Simulation summary

With PBE0-D3(BJ), we obtain for the gas-phase reaction Al(OiPr)3 + H2O → Al(OH)(OiPr)2 + iPrOH (remark: not checked against measurements) an enthalpy change of the reaction at 298 K of 2.1 kJ/mol and a ΔS of reaction at T = 298 K and p = 1 bar of 45 J/(mol K). With ωB97M-V//PBE0-D3(BJ), we obtain for the gas-phase reaction BH2Et → BH + C2H6 (remark: not checked against measurements) an enthalpy change of the reaction at 298 K of 353.6 kJ/mol, a reaction free energy at 298 K and 1 bar of 318 kJ/mol, a reaction free energy at 500 K and 1 bar of 294 kJ/mol and a reaction free energy at 700 K and 1 bar of 271 kJ/mol.